Computed values

Compound & Symmetry & Case & expt. & Method & Remark & Result \\
\hline
sapphire (aluminium oxide) & - & (Cl(O)–Hᵢ) defect complex, charge +2, atom: O with 1 H at 0.99 Å and 3 Al at 1.86 to 2.10 Å, 1.0 Å from the defect & - & HSE06 ΔSCF on r2SCAN geometries & such values missed their lab check & O 1s core-level shift relative to the perfect crystal 2.28 eV \\
amorphous phase of SiO₂ & - & reaction Si-O + HF → Si-F + H-O of one molecule with one Si-O bond, for one representative 1.62 Å Si–O bond, attacked Si coordinated by 4 O, leaving O by 2 Si, Si–O–Si angle 128° & - & r2SCAN+rVV10 & a learned potential made the glass & ZPVE contribution to the reactant-complex energy (w.r.t. the infinitely separated molecule and glass) 0.07 eV; zero-point energy correction to the transition-state energy relative to the free gas and the empty glass -0.01 eV; ΔE_ZPE for the reaction (starting from the free gas and the empty glass) 0.10 eV \\
reconstructed hydroxylated hexagonal La₂O₃(0001) with OH groups after adsorption of 5.0 HCl/nm² & - & reaction HCl(g) → HCl(surface, split or whole), cell area 1.20 nm² & - & r2SCAN+rVV10 & not checked against measurements; a rebuilt layer, which a real surface needn't reach & avg. reaction energy, zero to current coverage -1.98 eV; ΔEr averaged over the coverage interval starting at 3.3 nm⁻² and ending at this coverage -1.55 eV \\
gas-phase dissociative electron attachment e⁻ + InH(NMe2) → In(NMe2) + H⁻ & - & - & - & PBE0-D3(BJ)//ωB97X-D3(BJ) & not checked against measurements & thermodynamic threshold (T = 0 K) 0.47 eV \\
clean Cu(111) surface & - & reaction Ta(NMe2)5 → Ta(NMe2)4* + NMe2* (Ta(NMe2)5 = pentakis(dimethylamido)tantalum) at a full inhibitor layer of acetylacetone (enol) (bound by Hacac → C5H7O2* + ½ H2; 2.7 per nm²), supercell area of 1.48 nm² & - & r2SCAN+rVV10 & an unconfirmed saddle; the inhibitors move aside, over an unknown barrier & QTAIM charge of the reacting Cu atom at the transition state 0.22 e; QTAIM charge of the reacting Ta atom at the transition state 2.54 e; QTAIM charge of the reacting N atom at the transition state -1.08 e \\
the gas-phase ion-pair formation e⁻ + PtBr(CO)2 → Pt(CO)2⁺ + Br⁻ + e⁻ & - & - & - & CCSD(T)//ωB97X-D3(BJ) & not checked against measurements & thermodynamic threshold (T = 0 K) 7.33 eV \\
the aqueous cleavage of the Si-Sb bond of SiH2(OH)-SbH2 (a cluster model of antimony-doped silicon) by water & - & 3 further explicit waters, in pure water, direct path with no adduct & - & ωB97M-V/SMD//B3LYP-D4 & this method missed its lab check; the change with temperature is unreliable & maximum Gibbs energy rise from the reactants or any minimum to a later transition state at 80 °C 70.0 kJ mol⁻¹; log10 k (Eyring, per bond, k in s⁻¹, 80 °C, pure water) 2.5; maximum Gibbs energy rise from the reactants or any minimum to a later transition state at 160 °C 81.6 kJ mol⁻¹; log10 k (Eyring, per bond, k in s⁻¹, 160 °C, pure water) 3.1 \\
amorphous In-Ga-Zn oxide (In:Ga:Zn = 2:3:1) & - & Zn atom (bonded to 4 O at 1.93 to 2.05 Å), defect-free, quenched sample 2 & - & r2SCAN meta-GGA & such values missed their lab check; a learned potential made the glass & ⁶⁷Zn C_Q 22.4 MHz; electric-field-gradient (EFG) asymmetry η 0.35 \\
amorphous InGaZnO4 (cooled at 3 K/ps) & - & In atom (neighbours O at 2.06, 2.15, 2.23, 2.25, 2.27 and 2.33 Å; nearest metal Ga at 2.96 Å; 2.87 Å from the defect) at interstitial H (charge 0; as H on metal; nearest metals Zn at 1.7 Å, Ga at 2.2 Å, Ga at 2.7 Å, In at 2.9 Å and Zn at 3.2 Å) & - & LAK on r2SCAN geometries & a learned potential made the glass; this form is never the stable one in HSE06 & l = 0 component of the spin population in the atom's PAW augmentation sphere -0.002 electrons; p-electron spin moment of the atom within its PAW sphere -0.003 electrons; d spin density integrated over the atom's PAW sphere -0.001 electrons \\
NO* + * → N* + O* on Al-terminated θ-CuAl₂(001), with * a surface site & - & - & - & rev-vdW-DF2 & this method missed its lab check; the saddle has no imaginary mode on a rigid slab; the surface itself rearranges & forward activation barrier from the adsorbed reactant 0.15 eV \\
AlN(0001) slab in which three of every four top aluminum atoms carry NH₂ and the fourth carries NH₃ & - & HfCl4 adsorbed, cell footprint 1.00 nm², gas pressure set to 10 Pa & - & transition-state theory on r2SCAN+rVV10 & not checked against measurements; the polar slab has an unscreened field & log₁₀ of the equilibrium fractional surface coverage of the undissociated molecule at 250 °C, reactions excluded -0.2 \\
Si₀.₅Ge₀.₅(100) 2×1 with a single F bonded to each dimer atom & - & etch step (*Ge)SiF3 + F(g) → *Ge• + SiF4(g) (F• breaking the last Si-Ge back bond, from the Si side; once the site has reacted with 2 F2), Si site with initial d(Si–F) = 1.56, 1.59, 1.59 Å and d(Si–Ge) = 2.36 Å, 1.22 nm² supercell & - & r2SCAN+rVV10 & not checked against measurements; its electronic state is in doubt; one random arrangement of the alloy & energy of the adsorbed products relative to the separated reactants, before desorption -4.87 eV; product desorption energy 0.59 eV \\
rutile cobalt difluoride & - & - & formation enthalpy = -692 kJ/mol (single crystal, 298 K) & optB88-vdW//rev-vdW-DF2 & not checked against measurements; open d shells are described poorly without a U & ΔHf -1.91 eV atom⁻¹ \\
gaseous TiCl3(OH) & - & - & - & PBE0-D3(BJ) & - & dipole moment μ 2.44 D; highest occupied molecular orbital eigenvalue, ε_HOMO -9.28 eV; theoretical ΔE_HOMO-LUMO 6.05 eV; vibrational zero-point energy 43.7 kJ mol⁻¹; S°(298 K) 380 J/(mol K); strongest IR band position (harmonic) 3937 cm⁻¹ \\
wurtzite-structure GaN containing 25 at.% magnesium and 25 at.% tin relative to total cations & - & 0 GPa, Ga₂₄Mg₁₂Sn₁₂N₄₈ quasirandom supercell, single configuration & - & DFT-LDA & the same calculation in r2SCAN+rVV10 missed its lab check; the gap is narrow, which makes responses unsure & ion-clamped dielectric constant perpendicular to c 6.41; optical dielectric constant along the c-axis 6.73 \\
gas-phase dissociative electron attachment e⁻ + InMe(OiPr) → In(OiPr)⁻ + CH3 & - & - & - & CCSD(T)//ωB97X-D3(BJ) & not checked against measurements & thermodynamic threshold (T = 0 K) 0.39 eV \\
Be-doped polar orthorhombic ZrO₂ (Pca2₁) with Be on 3.12% of cation sites and charge-compensating vacancies on 1.56% of O sites & - & 0 GPa, Zr₃₁BeO₆₃ quasirandom supercell, single configuration & - & r2SCAN meta-GGA & not checked against measurements & average high-frequency dielectric constant ε∞ 4.94 \\
S substituting for Ni at the coincidence interface of Si-terminated NiSi2(111) with Ti-terminated TiN(111) & - & one solute per 0.88 nm² of interface, lattice-matched at 7:12 surface cells with a 10.9° twist, mismatch strain of -2.8% and -2.8% taken up by TiN & - & RPBE & the same calculation in r2SCAN missed its lab check; an idealized interface, with no sites tried inside the TiN; the conductor would break within itself first & change in ideal work of separation per segregant atom, Rice-Wang thermodynamic model, segregant on the NiSi₂ fracture surface (negative if embrittling) -0.89 eV \\
hydrogen adatom layer on the silicon-terminated (112) surface of the tetragonal polymorph of WSi₂ & - & A = 1.24 nm² & - & rev-vdW-DF2 & - & φ (coverage 7.2 nm⁻²) 4.82 eV; mean net charge per adsorbate from Bader analysis, coverage 7.2 per nm² -0.52 e; φ (coverage 9.6 nm⁻²) 4.68 eV; mean net charge per adsorbate from Bader analysis, coverage 9.6 per nm² -0.47 e; φ (coverage 12.1 nm⁻²) 4.21 eV; mean net charge per adsorbate from Bader analysis, coverage 12.1 per nm² -0.49 e \\
electron-impact dissociative attachment of PH₂I gas forming PHI and H⁻ & - & - & - & ωB97M-V//ωB97X-D3(BJ) & not checked against measurements & thermodynamic threshold (T = 0 K) 2.52 eV \\
hydroxylated monoclinic HfO₂(001) with 7.6×10¹⁴ cm⁻² bridging OH groups & - & reaction O-Hf(C5H5)(NMe2)2* + H2O → O-Hf(C5H5)(NMe2)(OH)* + HNMe2 (co-reactant's ligand exchange; following O-H* + HfCp(NMe2)3 → O-Hf(C5H5)(NMe2)2* + HNMe2; the grafted Hf is bonded to two O and one OH of the surface), surface supercell of 1.06 nm² & - & r2SCAN+rVV10 & - & d(H–N) at the TS (bond formed) 2.05 Å; d(Hf–O) at the TS (bond formed) 2.32 Å; TS bond length of the O–H bond that is cleaved 0.97 Å; R(Hf-N) in the transition-state geometry, shorter of the two bonds broken 2.33 Å; TS bond length of the longer of the two Hf–N bonds that are cleaved 2.81 Å; lower bound on ν_imag at the transition state 112 cm⁻¹ \\
beta-trisilicon tetranitride & - & (O(N)–V(N)) defect complex, Cs-symmetric defect, net charge -1 & - & RPBE at r2SCAN's lattice & - & average distance between the defect O atom and 2 neighboring Si atoms 1.661 Å \\
Σ57 (227)[1-10] symmetric tilt grain boundary in fcc Ir & - & - & - & r2SCAN meta-GGA & this method missed its lab check; may include another fault beside the boundary & GB energy 1.423 J/m²; ΔV/A 0.20 Å \\
the Al-rich antiphase boundary on (1 0 0) with displacement vector 1/2[1 -1 1] in CsCl-type RuAl & - & - & - & RPBE & not checked against measurements & γ_APB at μ_Al = μ_Al(elemental) -1.195 J/m² \\
elemental ruthenium & P6₃/mmc & vacancy-mediated jump of one Pt solute atom into an adjacent vacant Ru site, d = 2.7 Å, Δ(x, y, z) = (1, 1, 0) in fractional coordinates & - & LAK + a wind-force scattering model & the same calculation in r2SCAN missed its lab check; its sign is often wrong in transition metals & electromigration wind-force coefficient K, Z*_wind × ρ, with j parallel to the jump vector (negative = force in the direction of electron flow) -31 micro-ohm cm \\
In-Ga-O in the amorphous phase (In:Ga at. ratio 3:1) & - & O atom (bonded to 2 In and 1 Ga; 3.60 Å from the defect) at an O vacancy (charge 0; the missing O was bonded to 4 In; nearest metals In at 1.9 Å, In at 2.1 Å, In at 2.3 Å, In at 3.0 Å and Ga at 3.2 Å) & - & LAK on r2SCAN geometries & such values missed their lab check; a learned potential made the glass; it may ionize in a larger cell & ¹⁷O QCC (C_Q) 3.99 MHz \\
dissociation of adsorbed SiClI into SiCl* and I* on Si-terminated t-MoSi₂(112) (tetragonal) & - & - & - & rev-vdW-DF2 & not checked against measurements; the surface itself rearranges & ΔE of reaction with adsorbates at infinite separation -0.27 eV \\
initially bare wurtzite ZnO(10-10), after replacing 4.5 O per nm² by S & - & reaction O(surface) + 1/2 S2(g) → S(surface) + 1/2 O2(g), 1.34 nm² cell & - & HSE06//r2SCAN+rVV10 & not checked against measurements & avg. reaction energy, zero to current coverage 0.61 eV \\
clean Mo(110) surface & - & reaction MoCl5 → MoCl4* + Cl* at a full inhibitor layer of acetone (bound by acetone → C3H5O* + ½ H2; 4.6 per nm²), cell footprint 1.54 nm², gas pressure set to 10 Pa & - & transition-state theory on rev-vdW-DF2//r2SCAN+rVV10 & not checked against measurements; each molecule is taken to wait as the bound ion; from a constrained structure, not a true saddle; the adsorbed precursor is ionized, so this holds only at about one per cell; the inhibitors move aside, over an unknown barrier; the product can fall back, so it assumes a further step that takes 1 s; with estimated vibrations & common logarithm of the net per-site reaction rate in s⁻¹ at 250 °C, competition from other reactions ignored -2.4; common logarithm of the net per-site reaction rate in s⁻¹ at 400 °C, competition from other reactions ignored -4.9; common logarithm of the net per-site reaction rate in s⁻¹ at 550 °C, competition from other reactions ignored -6.5 \\
reaction Al(N(CH3)2)2* + TiCpCl3* → Al(N(CH3)2)2Cl* + TiCpCl2* on Al-terminated Al3Ti(110) & - & - & - & optB88-vdW//rev-vdW-DF2 & this method puts whole depositions too far uphill & ΔE of reaction with adsorbates at infinite separation -1.12 eV \\
breaking of the Si-C bond in a cluster model of SiC or SiCO, Si(OH)₃-CH(SiH₃)₂, by H2O in the aqueous phase & - & pure water, 3 explicit water molecules added, direct adduct-free alternative to the lowest pathway identified & - & r2SCAN-D4/SMD//B3LYP-D4 & this method missed its lab check & maximum Gibbs energy rise from the reactants or any minimum to a later transition state at 25 °C 137.3 kJ mol⁻¹ \\
metallic rhodium & Fm-3m & oxygen hopping between interstitial positions, highest saddle point along the three-dimensional migration path, O with 3 Rh in its first coordination shell & - & r2SCAN meta-GGA & - & minimum O-Rh distance 1.89 Å; d(O–nearest ideal Rh site) 1.58 Å; O jump distance 1.65 Å \\